Calculated properties

formula; symmetry; case; method; result
CuRu; Pm3̄m; -; optB88-vdW; enthalpy of formation 0.46 eV/atom
AgCu2In5; Cm; -1.6% biaxial strain in the (001) plane; DFT-r2SCAN; "E(ε) − E(0) 2.408 meV atom⁻¹; direction-averaged in-plane stress σip (positive for tension) -0.834 GPa"
C2H8ClNOGe; P-1; at 4.5 GPa; DFT (LDA); hole conductivity effective mass (directional harmonic mean) 1.964 m_0
Al₄CN₂Se; I4̄2m; -; DFT-HSE06; cell volume per atom 13.1 A^3/atom
AlNiFe₂C; P4/mmm; -; DFT (LDA); net magnetization 0.26 μ_B/atom
Bi₂SrO₄; C2/m; biaxially strained by -2% in the (100) plane; rev-vdW-DF2; "E(ε) − E(0) 4.066 meV atom⁻¹; direction-averaged in-plane stress σip (positive for tension) -1.559 GPa"
Cr3Al4Ga4; Cm; -; DFT-r2SCAN; cell volume per atom 13.7 A^3/atom
Sr2FeMoO6; P4/mmm; P4/mmm order with 33% unlike pairs; DFT-HSE06; maximum spin magnetic moment on a single atom 4.196 μ_B